| Formula | Space group | Functional | Formation energy per atom [eV atom⁻¹] |
|---|---|---|---|
| Na3Pd5F12 | C2/m | r2SCAN meta-GGA | -1.81 |
| SnGa4S7 | Pmn21 | r2SCAN meta-GGA | -0.77 |